## 4H-SiC(0001), with one H on each top Si atom, after adsorbing 4.1 HCl per nm², 0.98 nm² surface cell
r2SCAN+rVV10 results
remark: a rebuilt layer, which a real surface needn't reach; from a provisional projection; on the hexagonally stacked one of this polytype's two terraces
mean ICOHP of the intact back bonds to Si before the modification (lifted surface C bonded to 2 H of the added atoms): -7.02 eV
mean ICOHP of the intact back bonds to Si after the modification (lifted surface C bonded to 2 H of the added atoms): -7.09 eV

## amorphous In-Ga-Zn-O (In:Ga:Zn = 1:2:1), O atom (bonded to 2 Ga and 1 Zn; 3.60 Å from the defect) at an O vacancy (charge +2; the missing O was bonded to 2 In and 1 Ga; nearest metals Ga at 2.0 Å, In at 2.0 Å, In at 2.9 Å, In at 3.4 Å and Ga at 3.5 Å)
LAK on r2SCAN geometries results
remark: such values missed their lab check; a learned potential made the glass; includes a lasting rearrangement of the glass; the sign means little, as η is near 1
quadrupole coupling C_Q of ¹⁷O: 4.85 MHz